Calculated properties

Th2Hg [I4/mcm] was studied in r2SCAN meta-GGA, where its permittivity at 633 nm (ε1) equals -20 and its permittivity at 633 nm (ε2) equals 25.

Within r2SCAN+rVV10, NaTlPb2Br6 [R3] is found to have a calculated least direct gap with spin-orbit coupling of 2.02 eV.

MgTi4GaC2 [P-6m2] was studied in r2SCAN meta-GGA, where its absorption of a small sphere in water (400 to 700 nm) equals 15 μm²/μm³ and its absorption of a small sphere in water (700 to 1350 nm) equals 6.7 μm²/μm³.

Experimentally, Al3BC3 (phase not stated) has a shear modulus of 64 GPa (ceramic), a Young's modulus of 163 GPa (ceramic), a density of 2.58 g/cm³ (ceramic) and a bulk modulus of 123 GPa (ceramic). Within r2SCAN meta-GGA, Al3BC3 [P63/mmc] is found to have a shear modulus of 62.4 GPa, a Young's modulus of 166 GPa, a Poisson ratio of 0.33, a density of 2.67 g/cm³, a hydrostatic bulk modulus of 159 GPa and a universal anisotropy index of 3.4.

La2HfIr4Ge3 [P-4m2] was studied in r2SCAN meta-GGA, where its nearest neighbours (Ir–Ge) equals 2.50 Å, its nearest neighbours (Hf–Ir) equals 2.64 Å and its nearest neighbours (La–Ge) equals 3.23 Å.

Within HSE06 hybrid DFT, Rb2Ni2PdS4 [Fmmm] is found to have a calculated band gap of 2.1 eV.

BaAg2TiF8 [P2/m] was studied in HSE06 hybrid DFT, where its calculated least direct gap equals 3.81 eV and its calculated band gap with spin-orbit coupling equals 3.68 eV.

GeSiO4 [P3121] was studied in r2SCAN shifted to the HSE06 gap, where its refractive index at long wavelengths equals 1.59, its electronic permittivity equals 2.54, its refractive index at 589 nm equals 1.61, its birefringence at long wavelengths equals 0.009, its birefringence at 589 nm equals 0.010 and its Abbe number equals 71.

Within r2SCAN meta-GGA, Sc2Ru4Al3 [P-3m1] is found to have a volume of 15 Å³/atom.

Within r2SCAN+U+rVV10, TlNpVBr6 [P-31c] is found to have a volume of 34 Å³/atom.

Sr2Pd3Sb2As [Immm] was studied in r2SCAN meta-GGA, where its calculated band gap equals 0.0 eV.

Within r2SCAN meta-GGA, Ni5RhPt4 [P4/mmm] is found to have a mean Bader basin volume (Ni) of 10.0 Å³, a mean Bader basin volume (Rh) of 14.7 Å³ and a mean Bader basin volume (Pt) of 16.3 Å³.

Ca2FeN2 [C2/m] was studied in r2SCAN + SOC, where its orbital moments (spins along [4 0 −3], Fe) equals 0.027 μB and its orbital moments (spins along [102], Fe) equals 0.036 μB.

Within r2SCAN meta-GGA, YPtSi3 [I4mm] is found to have an absorption of a small sphere in water (400 to 700 nm) of 11 μm²/μm³ and an absorption of a small sphere in water (700 to 1350 nm) of 4.8 μm²/μm³.

Within r2SCAN meta-GGA, Ti3Ni7 [C2/m] is found to have a mean interband ε2 from 800 to 2500 nm of 39.

LiY4S5 [I4/m] was studied in r2SCAN meta-GGA, where its interband ε2 (3 eV) equals 0.67 and its interband ε2 (5 eV) equals 4.5.

Ba5Mn3O12F [P63/m] was studied in r2SCAN+U, where its mean Bader basin volume (Ba) equals 24.1 Å³, its mean Bader basin volume (Mn) equals 7.8 Å³, its mean Bader basin volume (O) equals 16.0 Å³ and its mean Bader basin volume (F) equals 18.1 Å³.

Within r2SCAN+rVV10, P2Se [P21/m] is found to have an electrons per atom (filled shells, P 3p) of 3.2, an electrons per atom (filled shells, Se 4p) of 4.2 and a band centre from the valence band top (filled shells, Se 4p) of -3.82 eV.

Sc3TiPt4 [I4/mmm] was studied in r2SCAN meta-GGA, where its states at the Fermi level per eV per atom of its element (Sc 3d) equals 0.60, its states at the Fermi level per eV per atom of its element (Ti 3d) equals 1.81 and its states at the Fermi level per eV per atom of its element (Pt 5d) equals 0.29.

CuHg2GaSe4 [I-4] was studied in r2SCAN+rVV10, where its elastic constant (C16) equals -0.6 GPa.

Ca2MnTaO6 [P21/m] was studied in HSE06 hybrid DFT, where its sizes of the largest moments within atomic spheres (Mn) equals 3.37 μB.

Within r2SCAN meta-GGA, Ca2Cu3AgSb4 [P-4m2] is found to have a resistivity times mean free path along worst axis of 87.0 ×10⁻¹⁶ Ω m².

Within r2SCAN meta-GGA, CaCu2Al9 [I41/amd] is found to have a states at the Fermi level of 0.39 per eV per atom.

YAg [Pnma] was studied in r2SCAN meta-GGA, where its states at the Fermi level per eV per atom of its element (Y 4d) equals 1.01 and its states at the Fermi level per eV per atom of its element (Ag 4d) equals 0.045.

Within r2SCAN meta-GGA, Ti4GaSiN2 [P-6m2] is found to have a colour CIELAB (L*) of 78, a colour CIELAB (a*) of -3, a colour CIELAB (b*) of 1 and a colour CIELAB (C*) of 3.

Mo2Fe3B2 [Cmmm] was studied in r2SCAN meta-GGA, where its resistivity times mean free path along worst axis equals 17.3 ×10⁻¹⁶ Ω m² and its spin polarisation of current equals 54 %.

Zn2Mn3O8 [C2/m] was studied in r2SCAN+U, where its magnetisation equals 0.79 T.

Within r2SCAN + SOC, AsN4S4F5 [P21/m] is found to have a valence spin splitting of 0.00 meV, a valence spin splitting coefficient α of 0.00 eV Å, a conduction spin splitting of 0.00 meV and a conduction spin splitting coefficient α of 0.00 eV Å.

C19H13NO [P-1] was studied in r2SCAN+rVV10, where its electron density of states mass equals 11 m_e, its effective density of conduction states at 300 K equals 8.7e+20 per cm³, its distance to the next conduction band equals 0.19 eV, its hole mass equals 16 m_e, its hole density of states mass equals 11 m_e and its effective density of valence states at 300 K equals 8.6e+20 per cm³.

Hf3PdAl3Si2 [P-62m] was studied in r2SCAN meta-GGA, where its wavelength (dip in reflectance) equals 420 nm and its reflectance (dip in reflectance) equals 48 %.

RbBeP [Pnma] was studied in r2SCAN+rVV10 shifted to the HSE06 gap, where its onset of direct absorption at 1 per μm equals 3.13 eV, its calculated onset above band gap equals 0.36 eV, its onset of direct absorption at 10 per μm equals 3.23 eV, its direct absorption at 589 nm equals 0.00 per μm and its efficiency of an ideal solar cell 0.5 μm thick by direct absorption equals 3.5 %.

Within r2SCAN meta-GGA, Cs2KHfOF5 [I4mm] is found to have a quadrupole coupling size (K) of 1.86 MHz, a highest NQR line (K) of 0.930 MHz, a field gradient Vzz (Hf) of -24.6 ×10²¹ V/m², a field gradient's asymmetry (Hf) of 0.00, a quadrupole coupling size (Hf) of 2001 MHz and a highest NQR line (Hf) of 429 MHz.